| Formula | Space group | System | Theory | Ru isomer shift δ (vs. Ru metal) [mm/s] | Quadrupole coupling eQV_zz at the Ru site [mm/s] | EFG V$_{zz}$ (Ru) [×10²¹ V/m²] | η$_Q$(Ru) |
|---|---|---|---|---|---|---|---|
| RuV$_3$S$_6$ (ruthenium vanadium sulfide) | #182 | 99Ru Mössbauer parameters | r2SCAN | -0.59 | 0.34 | 4.40 | 0.00 |
| Ru-Zr-In compound Ru$_2$ZrIn | #123 | 99Ru Mössbauer parameters | r2SCAN | -0.45 | -0.45 | -5.87 | 0.05 |